Simulation summary

We ran RPBE on N diffusion along the Σ11 (113)[1-10] symmetric tilt grain boundary in fcc Ag (remark: the same calculation in r2SCAN missed its lab check) and found that its segregation energy from its most stable site in bulk Ag (negative if bound) is -0.26 eV.